Cs4Ag2AsSb [Amm2] was studied in DFT (PBEsol), where its atomic volume equals 37.8 Å^3/atom.